Computed values

| crystal | system | functional | remark | result |
|---|---|---|---|---|
| α-cristobalite SiO2(101) with single silanols (one OH per surface Si) at 4.9 per nm² | reaction O-H* + SiH3(NiPr2) → O-SiH3* + HNiPr2 (first ligand exchange), slab model with a 1.63 nm² lateral cell | HSE06-D3(BJ)//r2SCAN+rVV10 | r2SCAN+rVV10 missed its lab check on barriers | activation barrier (from the adsorbed state) 0.38 eV; transition-state energy (relative to the separated reactants) -0.47 eV; reverse barrier (from the adsorbed products) 0.75 eV; overall barrier (largest rise from any state to a later one, desorption included) 0.44 eV |
| otherwise clean silicon(001)-2×1, strained by −3.0% in-plane | reaction H* + H* → H2(g) (recombinative desorption) at neighbouring atoms of two dimers in one row (Si-H and Si-H), slab model with a 2.22 nm² lateral cell | r2SCAN+rVV10 | this method missed its lab check on barriers; a state with two lone dangling bonds may have a lower, spin-polarized form | activation barrier 2.04 eV; reverse barrier (from the adsorbed products) 0.31 eV |